With RPBE//rev-vdW-DF2, we obtain for AlH(acac) adsorbed on Al/Cu-terminated η2-CuAl(001) (axes b < c < a) (acac: acetylacetonate) (remark: the same calculation in rev-vdW-DF2 missed its lab check) a formation energy relative to Al(s), CH₄(g), H₂O(g) and H₂(g) of 4.21 eV.